Relaxed structures from a DFT study of an ordered monolayer of the amine C4H11N (R-NH2 → RNH2*, R = butyl) on bare β-Mo2N(001)

They can include metastable forms, forms that only their symmetry keeps from distorting, and reference structures, such as a clean host or a free molecule. Many lattices were held, and may come from another functional. Learned potentials proposed many of the starting structures, and made any amorphous part.

A slab (4 C, 11 H, 8 Mo and 5 N atoms), relaxed in rev-vdW-DF2 with the first 6 atoms held:
28
Lattice="3.0036 -3.0036 0 3.0036 3.0036 0 0 0 30" pbc="T T F"
Mo 3.004 0 1
N 1.502 -1.502 1.111
Mo 0 0 1.221
Mo 1.502 1.502 2.975
N 3.004 0 3.085
Mo 1.502 -1.502 3.196
N 1.504 1.499 5.048
Mo 2.995 -2.995 5.17
Mo 3.003 0.003 5.321
Mo 4.487 1.509 6.984
Mo 1.512 1.512 7.129
N 3.002 -2.983 7.307
H 3.185 -0.956 9.305
N 4.191 -1.179 9.38
H 4.662 -0.282 9.576
H 1.134 -0.157 10.045
C 1.421 0.836 10.449
H 2.509 0.801 10.638
H 2.575 -1.803 11.485
C 3.652 -1.862 11.732
H 3.938 -0.857 12.099
H 3.606 2.111 12.452
C 0.859 0.111 12.841
H 1.931 0.07 13.104
H 4.968 0.423 13.878
C 3.044 -2.611 14.101
H 3.318 -1.64 14.546
H 3.207 2.622 14.867

A slab (4 C, 11 H, 8 Mo and 5 N atoms), relaxed in rev-vdW-DF2 with the first 6 atoms held:
28
Lattice="3.0036 -3.0036 0 3.0036 3.0036 0 0 0 30" pbc="T T F"
Mo 3.004 0 1
N 1.502 -1.502 1.111
Mo 0 0 1.221
Mo 1.502 1.502 2.975
N 3.004 0 3.085
Mo 1.502 -1.502 3.196
N 1.504 1.5 5.048
Mo 5.999 0.007 5.17
Mo 3.002 0.002 5.32
Mo 1.494 -1.483 6.984
Mo 1.493 1.492 7.128
N 5.987 0.002 7.308
H 3.968 -0.175 9.299
N 4.185 -1.182 9.379
H 3.285 -1.645 9.58
H 3.164 1.877 10.039
C 2.172 1.589 10.446
H 2.209 0.501 10.635
H 4.819 0.437 11.483
C 4.873 -0.642 11.729
H 3.865 -0.922 12.095
H 0.9 -0.612 12.452
C 2.896 2.145 12.84
H 2.927 1.073 13.105
H 2.606 -1.957 13.871
C 5.623 -0.033 14.097
H 4.646 -0.292 14.537
H 0.385 -0.205 14.867

A slab (4 C, 11 H, 8 Mo and 5 N atoms), relaxed in rev-vdW-DF2 with the first 6 atoms held:
28
Lattice="3.0036 -3.0036 0 3.0036 3.0036 0 0 0 30" pbc="T T F"
Mo 3.004 0 1
N 1.502 -1.502 1.111
Mo 0 0 1.221
Mo 1.502 1.502 2.975
N 3.004 0 3.085
Mo 1.502 -1.502 3.196
N 1.504 1.501 5.046
Mo 0.001 -0.001 5.163
Mo 3.007 0.004 5.324
Mo 1.508 -1.495 6.988
Mo 4.492 -1.51 7.129
N 2.999 2.993 7.29
N 4.663 -1.272 9.406
H 2.69 1.758 9.448
H 4.342 -0.296 9.512
H 1.413 -0.153 10.27
H 3.041 -2.043 10.478
C 1.141 0.898 10.498
H 2.802 1.327 11.793
C 1.697 1.325 11.855
H 4.404 -0.628 12.046
H 1.568 -0.594 12.838
C 1.265 0.453 13.032
H 3.166 -2.558 13.097
H 2.95 0.917 14.345
C 1.848 0.915 14.368
H 4.523 -1.064 14.609
H 1.531 0.26 15.193

A slab (8 C, 22 H, 24 Mo and 14 N atoms), relaxed in rev-vdW-DF2 with the first 18 atoms held:
68
Lattice="-3.0036 9.0108 0 -6.0072 0 0 0 0 30" pbc="T T F"
Mo -3.004 0 1
Mo -6.007 3.004 1
Mo -3.004 6.007 1
N -1.502 1.502 1.111
N -4.505 4.505 1.111
N -7.509 7.509 1.111
Mo 0 0 1.221
Mo -3.004 3.004 1.221
Mo -6.007 6.007 1.221
Mo -4.505 1.502 2.975
Mo -1.502 4.505 2.975
Mo -4.505 7.509 2.975
N -3.004 0 3.085
N -6.007 3.004 3.085
N -3.004 6.007 3.085
Mo -1.502 1.502 3.196
Mo -4.505 4.505 3.196
Mo -7.509 7.509 3.196
N -4.504 7.504 5.048
N -4.505 1.503 5.087
N -1.503 4.511 5.085
Mo -3.011 3.004 5.189
Mo -5.994 6.009 5.202
Mo -3.011 9.008 5.172
Mo -6.011 3.007 5.312
Mo -3.015 6.025 5.319
Mo -6.003 8.999 5.317
Mo -1.47 1.535 6.989
Mo -4.508 4.484 7.05
Mo -7.528 7.501 6.992
Mo -4.49 1.479 7.087
Mo -1.536 4.513 7.08
Mo -4.534 7.551 7.136
N -6.005 0.002 7.331
N -2.987 2.982 7.345
N -6.024 6.009 7.346
H -5.584 8.778 9.162
H -5.617 3.832 9.343
N -4.712 4.329 9.326
N -4.963 7.974 9.368
H -4.889 5.286 9.651
H -3.515 2.674 9.772
H -2.71 6.68 9.839
H -5.59 7.252 9.753
H -0.296 0.118 9.863
C -3.741 3.659 10.218
H -2.802 4.238 10.179
C -3.928 8.366 10.354
C -3.082 7.173 10.763
H -6.736 5.778 11.144
H -7.274 8.28 11.115
H -6.286 2.938 11.154
H -4.398 8.833 11.243
H -5.18 1.578 11.337
H -3.714 6.435 11.297
C -4.239 3.488 11.653
C -7.905 7.547 11.654
C -5.449 2.557 11.771
C -7.072 6.326 12.043
H -4.484 4.475 12.094
H -3.407 3.08 12.259
H -7.663 5.616 12.647
H -6.182 6.603 12.63
H -8.262 8.062 12.565
C -5.93 2.378 13.21
H -0.79 1.701 13.264
H -6.231 3.343 13.651
H -5.135 1.957 13.847

A slab (8 C, 22 H, 24 Mo and 14 N atoms), relaxed in rev-vdW-DF2 with the first 18 atoms held:
68
Lattice="-3.0036 9.0108 0 -6.0072 0 0 0 0 30" pbc="T T F"
Mo -3.004 0 1
Mo -6.007 3.004 1
Mo -3.004 6.007 1
N -1.502 1.502 1.111
N -4.505 4.505 1.111
N -7.509 7.509 1.111
Mo 0 0 1.221
Mo -3.004 3.004 1.221
Mo -6.007 6.007 1.221
Mo -4.505 1.502 2.975
Mo -1.502 4.505 2.975
Mo -4.505 7.509 2.975
N -3.004 0 3.085
N -6.007 3.004 3.085
N -3.004 6.007 3.085
Mo -1.502 1.502 3.196
Mo -4.505 4.505 3.196
Mo -7.509 7.509 3.196
N -4.505 1.502 5.083
N -7.509 4.512 5.091
N -4.507 7.506 5.089
Mo -3.009 3.008 5.187
Mo -6.006 6.002 5.221
Mo -9.001 8.997 5.188
Mo -3.007 0.002 5.311
Mo -6.01 3.005 5.316
Mo -3.003 6.014 5.31
Mo -1.489 1.517 7.011
Mo -4.523 1.5 7.074
Mo -4.498 4.495 7.066
Mo -1.533 4.487 7.085
Mo -7.502 7.52 7.06
Mo -4.511 7.526 7.081
N -0.024 0.016 7.363
N -3.002 2.973 7.357
N -6.01 5.995 7.369
H -5.709 3.771 9.235
N -4.809 4.27 9.346
N -7.62 7.649 9.355
H -8.603 7.953 9.388
H -3.438 0.371 9.479
H -3.544 2.649 9.743
H -5.025 5.207 9.709
H -7.59 6.697 9.736
H -2.182 4.7 9.922
H -4.982 7.404 9.902
C -6.774 8.569 10.156
C -3.94 3.525 10.283
C -5.559 7.866 10.737
H -1.139 0.479 10.804
C -2.788 4.372 10.797
H -4.36 0.008 10.977
H -4.535 3.156 11.142
H -1.413 2.777 11.245
H -3.188 5.285 11.282
H -5.894 7.043 11.399
C -4.66 8.822 11.521
C -1.912 3.603 11.786
H -6.176 4.913 11.757
H -2.989 7.443 11.822
H -2.287 0.466 12.149
C -3.648 8.101 12.412
H -2.559 3.128 12.547
C -6.877 4.474 12.484
H -7.354 5.304 13.032
H -3.008 8.812 12.957
H -6.284 3.894 13.208
H -4.16 7.471 13.158

A slab (8 C, 22 H, 24 Mo and 14 N atoms), relaxed in rev-vdW-DF2 with the first 18 atoms held:
68
Lattice="-3.0036 9.0108 0 -6.0072 0 0 0 0 30" pbc="T T F"
Mo -3.004 0 1
Mo -6.007 3.004 1
Mo -3.004 6.007 1
N -1.502 1.502 1.111
N -4.505 4.505 1.111
N -7.509 7.509 1.111
Mo 0 0 1.221
Mo -3.004 3.004 1.221
Mo -6.007 6.007 1.221
Mo -4.505 1.502 2.975
Mo -1.502 4.505 2.975
Mo -4.505 7.509 2.975
N -3.004 0 3.085
N -6.007 3.004 3.085
N -3.004 6.007 3.085
Mo -1.502 1.502 3.196
Mo -4.505 4.505 3.196
Mo -7.509 7.509 3.196
N -4.499 1.493 5.049
N -4.508 7.512 5.043
N -7.508 4.506 5.092
Mo -3.006 3.003 5.186
Mo -6.008 6.017 5.18
Mo -3.007 9.009 5.185
Mo -5.995 2.993 5.317
Mo -3.016 6.017 5.32
Mo -6.011 9.007 5.326
Mo -1.495 1.509 6.983
Mo -4.509 4.51 6.975
Mo -7.519 7.508 6.983
Mo -4.486 1.531 7.134
Mo -7.495 4.489 7.098
Mo -4.523 7.497 7.137
N -6.004 0.005 7.323
N -2.994 3.014 7.341
N -6.02 6.003 7.335
H -5.704 2.448 9.244
N -4.872 1.848 9.383
N -4.539 7.283 9.42
H -2.697 6.312 9.537
H -5.144 6.45 9.509
H -5.211 0.958 9.771
H -3.519 3.388 9.802
H -5.052 8.067 9.84
H -2.284 1.222 9.858
C -3.262 7.059 10.13
H -2.681 7.997 10.073
C -3.939 2.508 10.322
C -2.815 1.585 10.766
H -1.28 3.053 11.129
H -4.489 2.871 11.214
H -3.247 0.695 11.272
H -3.913 5.612 11.59
H -7.4 5.789 11.647
C -3.398 6.593 11.575
H -0.287 0.748 11.674
C -1.838 2.29 11.707
H -4.036 7.292 12.149
C -8.037 6.466 12.25
H -7.536 7.454 12.231
C -0.87 1.336 12.404
H -2.408 2.846 12.475
H -1.414 0.619 13.041
H -6.163 1.875 13.046
H -2.572 4.959 13.728
C -2.112 5.96 13.688
H -7.122 5.89 14.151
H -2.725 6.632 14.311
